We ran RPBE on rescaled rev-vdW-DF2 geometries on Ta in place of one Al atom in the top plane of the Al-terminated θ-CuAl2(001) surface (remark: the same calculation in rev-vdW-DF2 missed its lab check on pure metals) and found that its substitutional formation energy E_form (Ta supplied by solid tantalum, Al removed to solid aluminum) is 1.13 eV and its segregation energy E_seg with respect to the same type of site at a depth of 4.7 Å (negative if this site is favoured) is 0.68 eV.
We ran r2SCAN+rVV10 on rescaled rev-vdW-DF2 geometries on Sb substituting for one Si atom in the outermost atomic layer of Si-terminated TaSi2(10-12) (remark: the same calculation in rev-vdW-DF2 missed its lab check on pure metals) and found that its energy change on replacing one silicon atom with antimony drawn from gaseous SbH3 less 3/2 H2, the removed atom going to solid silicon is -1.97 eV and its segregation energy E_seg with respect to the same type of site at a depth of 4.2 Å (negative if this site is favoured) is -2.32 eV.
When one platinum atom incorporated on the nickel sublattice of NiSi at 0.3 Å below the Ni/Si-terminated (111) face (b < a < c setting) is calculated with r2SCAN+rVV10 on rescaled rev-vdW-DF2 geometries (remark: the same calculation in rev-vdW-DF2 missed its lab check on pure metals), the Pt-on-Ni substitutional formation energy E_form with chemical potentials from the elemental solids (Ni ferromagnetic) is -0.81 eV and the segregation energy E_seg with respect to the same type of site at a depth of 4.0 Å (negative if this site is favoured) is -0.55 eV.
We ran BEEF-vdW on rescaled rev-vdW-DF2 geometries on substitutional Ta on the Si site 0.6 Å below the Ni-terminated δ-Ni2Si(100) surface (b < a < c setting) (remark: the same calculation in rev-vdW-DF2 missed its lab check on pure metals; the clean slab may be magnetic) and found that its substitutional formation energy E_form (Ta supplied by solid tantalum, Si removed to solid silicon) is 1.69 eV.
We ran BEEF-vdW on rescaled rev-vdW-DF2 geometries on Ge in place of one Sc atom 0.2 Å below the Al/Sc-terminated Al3Sc(111) surface (remark: the same calculation in rev-vdW-DF2 missed its lab check on pure metals) and found that its substitutional formation energy E_form (Ge supplied by solid germanium, Sc removed to solid scandium) is 1.96 eV and its segregation energy E_seg with respect to the same type of site at a depth of 4.9 Å (negative if this site is favoured) is -1.06 eV.
We ran r2SCAN+rVV10 on rescaled rev-vdW-DF2 geometries on F_Si in IrSi(011) (Si termination, depth 4.5 Å) (b < a < c setting) (remark: the same calculation in rev-vdW-DF2 missed its lab check on pure metals) and found that its formation energy of substitutional F on the Si site relative to HF(g) − 1/2 H2(g) and Si(s) is 4.43 eV.
When one Pd-for-Si substitution 0.5 Å deep in tetragonal MoSi2(112) with Si termination is calculated with BEEF-vdW on rescaled rev-vdW-DF2 geometries (remark: the same calculation in rev-vdW-DF2 missed its lab check on pure metals), the substitutional formation energy E_form (Pd supplied by solid palladium, Si removed to solid silicon) is -0.14 eV and the segregation energy E_seg with respect to the same type of site at a depth of 4.4 Å (negative if this site is favoured) is -2.49 eV.
When one chlorine atom incorporated on the silicon sublattice of CoSi at 0.6 Å below the Co/Si-terminated (100) face (Cl does not stay on-site when relaxed) is calculated with rev-vdW-DF2 (remark: this method missed its lab check on pure metals; the clean slab may be magnetic), the formation energy of substitutional Cl on the Si site relative to HCl(g) − 1/2 H2(g) and Si(s) is 1.19 eV.
We ran BEEF-vdW on rescaled rev-vdW-DF2 geometries on nickel replacing one aluminum atom 4.2 Å beneath the NiAl(110) surface terminated by aluminum and nickel (remark: the same calculation in rev-vdW-DF2 missed its lab check on pure metals) and found that its substitutional incorporation energy of Ni from its ferromagnetic elemental solid, with the displaced Al placed in solid Al is 1.08 eV.
When Mg_Si in NbSi2(10-12) (Si termination, depth 4.1 Å) is calculated with rev-vdW-DF2 (remark: this method missed its lab check on pure metals), the substitutional formation energy E_form (Mg supplied by solid magnesium, Si removed to solid silicon) is 1.58 eV.
When N in place of one Si atom 4.6 Å below the Si/Ti-terminated C54-TiSi2(131) surface (axes a < b < c, N relaxes off the site) is calculated with rev-vdW-DF2 (remark: this method missed its lab check on pure metals), the energy change on replacing one silicon atom with nitrogen drawn from gaseous NH3 less 3/2 H2, the removed atom going to solid silicon is 2.54 eV.
We ran BEEF-vdW on rescaled rev-vdW-DF2 geometries on F in place of one Al atom 5.4 Å below the Al-terminated Al3Ti(110) surface (F relaxes off the site) (remark: the same calculation in rev-vdW-DF2 missed its lab check on pure metals) and found that its formation energy of substitutional F on the Al site relative to HF(g) − 1/2 H2(g) and Al(s) is 2.25 eV.
When Hf in place of one Ir atom in the top plane of the Ir(100) surface is calculated with BEEF-vdW on rescaled rev-vdW-DF2 geometries (remark: the same calculation in rev-vdW-DF2 missed its lab check on pure metals; the real surface reconstructs, unlike this one), the substitutional formation energy E_form (Hf supplied by solid hafnium, Ir removed to solid iridium) is -2.60 eV and the segregation energy E_seg with respect to the same type of site at a depth of 3.8 Å (negative if this site is favoured) is -0.39 eV.
We ran BEEF-vdW on rescaled rev-vdW-DF2 geometries on a single chlorine atom substituted into the rhodium lattice 5.2 Å beneath the (110) face (remark: the same calculation in rev-vdW-DF2 missed its lab check on pure metals) and found that its formation energy of substitutional Cl on the Rh site relative to HCl(g) − 1/2 H2(g) and Rh(s) is 3.40 eV.
We ran r2SCAN+rVV10 on rescaled rev-vdW-DF2 geometries on N_Al in Al3Ta(110) (Al termination, depth 1.1 Å) (N does not stay on-site when relaxed) (remark: the same calculation in rev-vdW-DF2 missed its lab check on pure metals; metastable, as a structure with a displaced host atom lies lower) and found that its energy change on replacing one aluminum atom with nitrogen drawn from gaseous NH3 less 3/2 H2, the removed atom going to solid aluminum is 2.60 eV and its segregation energy E_seg with respect to the same type of site at a depth of 4.0 Å (negative if this site is favoured) is 0.50 eV.
We ran BEEF-vdW on rescaled rev-vdW-DF2 geometries on Sn in place of one Nb atom 2.2 Å below the Nb(110) surface (remark: the same calculation in rev-vdW-DF2 missed its lab check on pure metals) and found that its substitutional defect formation energy with chemical potentials from solid α-Sn and solid Nb is -0.11 eV and its segregation energy E_seg with respect to the same type of site at a depth of 4.6 Å (negative if this site is favoured) is 0.48 eV.